DFT results

Calculations on gaseous SeH(OMe)⁻ (doublet, anion of: hydrido(methoxo)selenium) with ωB97X-D3(BJ) yield a vibrational zero-point energy of 1.247 eV, a min. harmonic vib. freq. of 71 1/cm and a largest harmonic wavenumber of 2900 1/cm.
Calculations on gaseous VCl3I⁺ (singlet, cation of: trichloroiodovanadium) with ωB97X-D3(BJ) yield a vibrational zero-point energy of 0.168 eV, a min. harmonic vib. freq. of 120 1/cm and a largest harmonic wavenumber of 583 1/cm.
Calculations on gaseous PbOF2⁺ (doublet, cation of: difluorooxolead) with ωB97X-D3(BJ) yield a vibrational zero-point energy of 0.138 eV.
With ωB97X-D3(BJ), we obtain for gaseous Al(GeH3)Cl2 (name: dichloro(germyl)aluminium) a vibrational zero-point energy of 0.734 eV, a min. harmonic vib. freq. of 22 1/cm and a largest harmonic wavenumber of 2186 1/cm.
With ωB97X-D3(BJ), we obtain for gaseous ScH⁺ (doublet, cation of: scandium monohydride) a vibrational zero-point energy of 0.104 eV and a harmonic frequency ωe of 1670 1/cm.
With ωB97X-D3(BJ), we obtain for gaseous In(allyl)Me2⁻ (doublet, rearranged, anion of: (allyl)dimethylindium) a vibrational zero-point energy of 3.757 eV.
Calculations on gaseous Rh(O)H⁻ (doublet, anion of: hydridooxorhodium) with ωB97X-D3(BJ) (remark: a ground state's spin is unsure) yield a vibrational zero-point energy of 0.206 eV.
With ωB97X-D3(BJ), we obtain for gaseous NbO(OMe) (name: methoxooxoniobium) a vibrational zero-point energy of 1.208 eV, a min. harmonic vib. freq. of 88 1/cm and a largest harmonic wavenumber of 3116 1/cm.
Calculations on gaseous Ni(CNMe)⁻ (doublet, anion of: (methyl isocyanide)nickel) with ωB97X-D3(BJ) yield a vibrational zero-point energy of 1.243 eV, a min. harmonic vib. freq. of 109 1/cm and a largest harmonic wavenumber of 3091 1/cm.
With ωB97X-D3(BJ), we obtain for gaseous Al(EtCp) (name: (ethylcyclopentadienyl)aluminium) a vibrational zero-point energy of 3.850 eV.
Calculations on gaseous GeEt4 (name: tetraethylgermane) with ωB97X-D3(BJ) yield a vibrational zero-point energy of 7.171 eV.
Calculations on gaseous GeMe2(vinyl) (name: dimethyl(vinyl)germanium) with ωB97X-D3(BJ) yield a vibrational zero-point energy of 3.140 eV.